Simulation summary

According to SOGGA, a neutral vacant Zn site (Va_Zn) (5-fold site) in La2AgZn3Ga4 (P-4m2, tetragonal) (30-atom cell, from the pure elements) (remark: doubtful: it includes the strain energy of another functional's geometry) has an E_f of 1.47 eV.
According to r²SCAN, a neutral I-on-Bi antisite (I_Bi) in YBiO2I2 (P4mm, tetragonal) (24-atom cell, from the pure elements) (remark: doubtful: it includes the strain energy of another functional's geometry) has an E_f of 4.07 eV.
According to r²SCAN, a neutral vacant Al site (Va_Al) (site 5 of 6) in GaAl6As6Sb (R3m, rhombohedral) (42-atom cell, from the pure elements) (remark: doubtful) has an E_f of 4.06 eV.
At the LDA level, a neutral S-on-Te antisite (S_Te) (site 2 of 3) in ordered HgS0.2Se0.2Te0.6 (Cm, monoclinic) (30-atom cell, from the pure elements) (remark: doubtful: it includes the strain energy of another functional's geometry) shows an E_f of 0.14 eV.
At the r²SCAN level, a neutral N interstitial (N_i) in TiTaAl4 (Cmcm, orthorhombic) (36-atom cell, from the pure elements) shows an E_f of -0.67 eV.
According to GGA-PBEsol, a neutral vacant Nb site (Va_Nb) (site 1 of 4) in Zr3Nb4N7 (Cm, monoclinic) (42-atom cell, from the pure elements) has an E_f of 1.20 eV.
According to r²SCAN, a neutral vacant vanadium site (Va_V) in LaV2Si2C (P4/mmm, tetragonal) (24-atom cell, from the pure elements) (remark: doubtful: the cells may be in different spin or electronic states, so their differences needn't come from the stated change) has an E_f of 3.54 eV.
According to GGA-PBEsol, a neutral Fe-on-Ga antisite (next to 10 Fe and 2 Ga) in Fe5Ga3 (Cmmm) (32-atom cell, Fe-rich) has an E_f of 0.30 eV.
According to GGA-PBEsol, a neutral vacant Cr site (Va_Cr) in CrGa4 (Im-3m, cubic) (25-atom cell, Ga-rich) has an E_f of 2.39 eV.
At the WC level, a neutral vacant O site (Va_O) in SrRh2O6 (P-31m, trigonal) (27-atom cell, from the pure elements) (remark: doubtful: it includes the strain energy of another functional's geometry) shows an E_f of 2.01 eV.
According to optB88-vdW, a neutral vacant Ir site (Va_Ir) (site 1 of 3) in Hf4Ir3Cu (Pmm2, orthorhombic) (32-atom cell, from the pure elements) (remark: doubtful: it includes the strain energy of another functional's geometry) has an E_f of 2.73 eV.
At the MACE-MPA-0 (machine-learned potential) level, a neutral vacant Hf site (Va_Hf) (site 1 of 2) in Hf3Zr2CN4 (C2/m, monoclinic) (30-atom cell, from the pure elements) shows an E_f of 2.77 eV.
At the r²SCAN+D4 level, a neutral vacant Al site (Va_Al) (site 9 of 9) in ordered In0.1Al0.9Sb (P1, triclinic) (40-atom cell, from the pure elements) (remark: doubtful) shows an E_f of 2.75 eV.
At the r²SCAN level, a neutral vacant O site (Va_O) (next to 2 Ti) in Ba3Ti2MoO9 (P-3m1, trigonal) (30-atom cell, from the pure elements) shows an E_f of 5.95 eV.
At the r²SCAN level, a neutral Sn-on-Pt antisite (site 3 of 3) in Sr2Pt4Ga3Sn (P-4m2) (30-atom cell, from the pure elements) (remark: doubtful) shows an E_f of 1.63 eV.
At the PBEsol+SOC level, a neutral Mo-on-W antisite (Mo_W) in B2 W0.5Mo0.5 (32-atom cell, Mo-rich) shows an E_f of 0.02 eV.